DFT results

At the r2SCAN level, Co<sub>2</sub>Hf<sub>2</sub>InIr<sub>2</sub>Pb (P-4m2) shows a mean density of states in a window of roughly ±0.2 eV centred on E<sub>F</sub> of 0.253 states/eV per atom, a spin polarisation in the vicinity of the Fermi level of 88.32 % and a max. atomic spin moment m<sub>s</sub> of 1.551 μ_B.

According to MACE-MPA-0 (machine-learned potential), MgPbSnTe<sub>3</sub> (C2/m) (C2 order with 57% unlike pairs) has a cell volume per atom of 31.6 Å3/atom.

At the LDA level, Co<sub>4</sub>CuNi<sub>2</sub>Pt (P4mm) shows a net magnetic moment μ of 1.03 μB per atom.

According to HSE06, FeCo3Pd (P-1) (P-1 order with 62% unlike pairs) (remark: doubtful: it includes the strain energy of another functional's geometry) has an E<sub>form</sub> of -0.14 eV atom⁻¹.

At the rVV10 level, C<sub>10</sub>H<sub>4</sub>N<sub>2</sub>S<sub>2</sub> (P-1) (at 4 GPa) shows a softest optical mode frequency at q = 0 (negative if unstable) of 73.43 cm^-1.

At the HSE06+D3 level, OsO<sub>4</sub> (osmium tetroxide) (I-42m) shows a cell parameter a of 4.676 Å, a lattice parameter c of 8.107 Å, a density of 4.762 g/cc, a nearest-neighbor distance averaged over all atoms of 1.701 Å, a shortest O–neighbor distance in the first coordination shell of 1.701 Å and a longest O bond length in the first coordination shell of 1.701 Å. When OsO4 (monoclinic, C2/c) is measured, the density is 4.906 g/cm³ (295 K).

According to r2SCAN, BaPt<sub>2</sub>Si (Pmmn) has a mean density of states in a window of roughly ±0.2 eV centred on E<sub>F</sub> of 0.345 states/eV per atom.

According to HSE06, Ag<sub>2</sub>Se<sub>2</sub>SiTe<sub>2</sub>Zn (C2) has a computed bandgap of 1.23 eV.

According to r2SCAN, Hg<sub>2</sub>PbSe<sub>2</sub>Te (P3m1) has a cell volume per atom of 27.0 Å3/atom.

At the DD-RSH-CAM level, O<sub>8</sub>P<sub>2</sub>RbTa (C2/m) (+1.5% uniaxial strain along [001]) shows a computed bandgap of 7.35 eV.

According to r2SCAN, IrMg<sub>2</sub>Pt<sub>9</sub> (P4/mmm) has an E<sub>form</sub> of -0.39 eV atom⁻¹.

According to HSE06, Cl<sub>4</sub>CsH<sub>2</sub>K (I422) (remark: doubtful) has a harmonic average of the effective mass of holes over crystal directions of 1.603 m₀.

According to PBEsol, Hg<sub>2</sub>MgTe<sub>3</sub> (P-3m1) has an E<sub>form</sub> of -0.27 eV atom⁻¹.

According to PET-OMat-S (machine-learned potential), CrSn<sub>3</sub> (I4/mmm) (remark: without LO-TO splitting) has a maximum zone-center phonon frequency (no LO-TO splitting) of 119 cm^-1.

According to PBEsol, Cd4ZnSe5 (I-4) (-3.6% biaxial strain in the (001) plane) has a harmonic average of the effective mass of holes over crystal directions of 0.137 m₀, a strain energy E<sub>s</sub> of 12.03 meV/atom and an average in-plane stress (σ<sub>xx</sub> + σ<sub>yy</sub>)/2 (tensile > 0) of -1.931 GPa.

According to LAK, NbSe<sub>4</sub>W (Cm) has a mean density of states in a window of roughly ±0.2 eV centred on E<sub>F</sub> of 0.423 states/eV per atom.

At the MACE-MPA-0 (machine-learned potential) level, Ca2Li4Zn3Ga (P-4m2) shows an incompressibility of 28 GPa.

According to r2SCAN, Ta2VMo5 (I4/mmm) has an E<sub>form</sub> of -0.15 eV atom⁻¹.

According to r2SCAN, CdMgO<sub>7</sub>Zn<sub>5</sub> (R3m) (at 5 GPa) has a computed bandgap of 0.83 eV.

According to HSE06@PBE, wurtzite cadmium sulfide (P6<sub>3</sub>mc) (+1% biaxial strain in the (10-10) plane) has a computed lowest direct band-gap energy E<sub>dir</sub> of 2.045 eV. Measurements on unstrained CdS (P63mc) find a band gap of 2.42 eV (bulk).

According to r2SCAN-L, La3Pt2O7 (I4/mmm) (on the lattice of La3Ni2O7) has a mean density of states in a window of roughly ±0.4 eV centred on E<sub>F</sub> of 0.138 states/eV per atom.

At the B1WC level, Ag<sub>2</sub>CaGeS<sub>3</sub>Se (P2<sub>1</sub>) (on the lattice of SrAg2GeS3Se) shows a computed bandgap of 1.43 eV.

According to r2SCAN, Al<sub>7</sub>Fe<sub>2</sub>Mn<sub>2</sub> (C2/m) has a density of 4.451 g/cc, a nearest-neighbor distance averaged over all atoms of 2.479 Å, a cell parameter a of 6.299 Å, a b-axis length of 7.739 Å, a lattice parameter c of 6.489 Å and a lattice parameter β (conventional cell) of 104.5 °.

According to TASK, GaGe<sub>3</sub>Ir<sub>4</sub>La<sub>2</sub> (P-4m2) has a mean density of states in a window of roughly ±0.2 eV centred on E<sub>F</sub> of 0.542 states/eV per atom.

According to PBEsol, MgBeSnPbP4 (Aem2) has a ΔE vs. I-4 order of 18.94 meV/atom.

At the r2SCAN level, C<sub>4</sub>Cr<sub>2</sub>MoTa (Pmm2) (-0.75% uniaxial strain along [010]) shows a cell volume per atom of 9.6 Å3/atom.

According to rev-vdW-DF2, MnC18N5H16O4 (P-1, triclinic) has a net magnetic moment μ of 0.09 μB per atom.

According to HSE06, Fe<sub>3</sub>GaMg<sub>2</sub> (R-3m) has a mean density of states in a window of roughly ±0.2 eV centred on E<sub>F</sub> of 0.401 states/eV per atom, a spin polarisation in the vicinity of the Fermi level of -27.78 % and a max. atomic spin moment m<sub>s</sub> of 3.190 μ_B.

At the PET-OMat-S (machine-learned potential) level, Fe7Pt (Pmmm) shows an incompressibility of 126 GPa.

At the LDA level, ordered PdGe<sub>0.5</sub>Si<sub>0.5</sub> (P2<sub>1</sub>) shows a mean density of states in a window of roughly ±0.2 eV centred on E<sub>F</sub> of 0.286 states/eV per atom.

According to CAM-B3LYP, In<sub>3</sub>LiP<sub>2</sub>Te<sub>2</sub> (P-4m2) has a computed lowest direct band-gap energy E<sub>dir</sub> of 4.165 eV.

At the PBEsol level, Cu2CoS3 (Pmmn) shows a cell volume per atom of 17.5 Å3/atom.